| crystal | symmetry | case | method | remark | result |
|---|---|---|---|---|---|
| reaction H2O* + I* → HI* + OH* on the Al/Rh-terminated RhAl(110) surface | - | - | RPBE//rev-vdW-DF2 | not checked against measurements | ΔE_rxn (species adsorbed separately) 1.35 eV |
| bare TiN(100) | - | reaction WF6 → WF5* + F* at a full inhibitor layer of aniline (bound by aniline → C6H6N* + ½ H2; 4.5 per nm²), less one molecule per cell,, 1.78 nm² cell | optB88-vdW//r²SCAN+rVV10 | not checked against measurements | reaction energy from the separated reactants to the adsorbed products -3.30 eV |
| B2 CdAu | - | - | TASK | not checked against measurements; the lattice has imaginary phonons at 295 K in one or more functionals | combined area of the spin-up and spin-down Fermi surfaces 32.8 Å⁻²; ⟨v_F⟩ 16.9 ×10⁵ m/s; g(E_F), electronic density of states per atom at the Fermi level 0.230 states/(eV atom) |
| Y-doped, O-deficient Pca2_1 HfO2 with Y on 6.25% of cation sites and O vacancies on 1.56% (charge-compensating) plus 3.12% (uncompensated) of the O sites | - | cell relaxed to zero stress, single Hf30Y2O61 SQS, all units switched together through Pbcm, oxygen penetrating the cation planes | r²SCAN+rVV10 | an electronic state is unsure | mean anion displacement relative to the cations 0.710 angstrom; effective anion charge averaged over the switching path -2.04 e |
| rhombohedral La2CCl | R-3m, rhombohedral | structure optimized with r2SCAN | r²SCAN+SOC + Boltzmann transport with a constant mean free path | not checked against measurements | transverse orbital magnetoresistance Δρ/ρ at Bλ = 100 T nm (averaged over three axes) 0.30 %; transverse orbital magnetoresistance Δρ/ρ at Bλ = 1000 T nm (averaged over three axes) 17 %; orbital Δρ_∥/ρ_0 averaged over three axes at Bℓ = 100 T·nm 0.12 %; orbital Δρ_∥/ρ_0 averaged over three axes at Bℓ = 1000 T·nm 5.8 % |
| the gas-phase ion-pair formation e⁻ + ZrO → Zr⁺ + O⁻ + e⁻ | - | - | ωB97M-V//ωB97X-D3(BJ) | not checked against measurements; unsure, as CCSD(T) disagrees; a ground state's spin is unsure; spin-contaminated; an atom's spin-orbit lowering may be too small | thermochemical threshold at 0 K 12.69 eV |
| isolated Ru atom adsorbed on Cu(111) covered by two pseudomorphic Co overlayers | - | - | RPBE | not checked against measurements; the added element's arrangement is assumed | hopping diffusion barrier E_hop along the lowest-barrier direction 0.072 eV |
| beta-Si3N4 | P63/m | Os on Si's site, net spin 1 μB at charge -5 and 0 μB at charge -6 | DD-r²SCAN | an unsure charge correction; such barriers missed their lab check, and real ones can be far lower | E_b,n (classical, CC diagram, q = -5 before capture) 0.02 eV; Marcus barrier height for electron trapping at the defect with charge -5 0.02 eV |